According to DFT (r2SCAN), Ga7Fe13Mn5Ge3 (space group Pmm2, No. 25) has a magnetic moment per atom of 1.7 μB/atom.
At the DFT (r2SCAN) level, ordered K0.5Na0.5LuO2 (space group R-3m, No. 166) shows a magnetic moment per atom of 0.0 μB/atom.
At the DFT (r2SCAN) level, antiperovskite SnY3C shows a magnetic moment per atom of 0.0 μB/atom.
At the r2SCAN+rVV10 level, ilmenite-type TiSnO3 (space group R-3) shows a magnetic moment per atom of 0.0 μB/atom.
According to r2SCAN+rVV10, Y2BaTe4 (space group Pnma, No. 62) has a magnetic moment per atom of 0.0 μB/atom.
According to DFT (r2SCAN), Ni2Y3Si3 (space group Cmcm, No. 63) has a magnetic moment per atom of 0.0 μB/atom.
At the r2SCAN+rVV10 level, RuMg2H6 (space group Fm-3m, No. 225) shows a magnetic moment per atom of 0.0 μB/atom.
According to DFT (r2SCAN), BiLiO3 (space group C2/m, No. 12) has a magnetic moment per atom of 0.0 μB/atom.
According to DFT (r2SCAN), GaAuBa (space group P2_13, No. 198) has a magnetic moment per atom of 0.0 μB/atom.
According to DFT (r2SCAN), ordered K2Mg0.5Cd0.5O2 (space group I222, No. 23) has a magnetic moment per atom of 0.0 μB/atom.
According to r2SCAN+rVV10, Cd4CaCl10 (space group R-3m, No. 166) has a magnetic moment per atom of 0.0 μB/atom.
At the DFT (r2SCAN) level, AuScLa (space group Pnma, No. 62) shows a magnetic moment per atom of 0.0 μB/atom.
According to DFT (r2SCAN), Nb2Cs8O9 (space group P-1, No. 2) has a magnetic moment per atom of 0.0 μB/atom.
At the DFT (r2SCAN) level, Mg5Li4O7 (space group P-3m1, No. 164) shows a magnetic moment per atom of 0.0 μB/atom.
According to DFT (r2SCAN), brannerite-type V2MgO6 has a magnetic moment per atom of 0.0 μB/atom.
At the r2SCAN+rVV10 level, YCsO2 (space group P6_3/mmc, No. 194) shows a magnetic moment per atom of 0.0 μB/atom.
According to r2SCAN+rVV10, Ba5Te2O11 (space group C2/m, No. 12) has a magnetic moment per atom of 0.0 μB/atom.
At the HSE06+D3 level, In2ZnTe2O10 (space group Pbcn, No. 60) shows a magnetic moment per atom of 0.0 μB/atom.
According to r2SCAN+rVV10, AuRbB4N4 (space group Pmm2, No. 25) has a magnetic moment per atom of 0.0 μB/atom.
According to DFT (r2SCAN), SnIF (space group Pnma, No. 62) has a magnetic moment per atom of 0.0 μB/atom.
At the r2SCAN+rVV10 level, Sc2Sr3O5Cl2 (space group I4/mmm, No. 139) shows a magnetic moment per atom of 0.0 μB/atom.
According to DFT (r2SCAN), TaYC2 (space group Fd-3m, No. 227) has a magnetic moment per atom of 0.0 μB/atom.
At the DFT (r2SCAN) level, TaTmSr2O6 (space group P2_1/c, No. 14) (remark: 4f moments left out) shows a magnetic moment per atom of 0.0 μB/atom.
According to DFT (PBE), AlSrLi3S4 (space group I222, No. 23) has a magnetic moment per atom of 0.0 μB/atom.